Simulation summary

NbCuAg (space group Cmme), (001) surface, sites: 1
functional: RPA, on RPBE's structures
E_ads(O) from the RPA: 2.10 eV

C6Ge3Se6Ta12Tl (space group P-62m, hexagonal), (0001) face, sites: 1
functional: RPA, on RPBE's structures
E_ads(O) from the RPA: 2.09 eV

PtZn3 (space group Pm-3m, cubic), (111) face, sites: 1
functional: RPA, on RPBE's structures
remark: relaxed again to a volume 8% larger than its try's
E_ads(O) from the RPA: 0.19 eV
RPA adsorption energy of CO: -0.72 eV
RPA adsorption energy of O relative to that of CO: 0.91 eV

Bi2Rh (space group P31m, trigonal), (0001) face, sites: 1
functional: RPA, on RPBE's structures
E_ads(O) from the RPA: 1.49 eV
RPA adsorption energy of OH: 0.65 eV
RPA adsorption energy of O relative to that of OH: 0.84 eV

AsNiRh (space group P4/nmm, tetragonal), (111) face, sites: 1
functional: RPA, on RPBE's structures
E_ads(O) from the RPA: 0.59 eV
RPA adsorption energy of OH: -0.13 eV
RPA adsorption energy of O relative to that of OH: 0.72 eV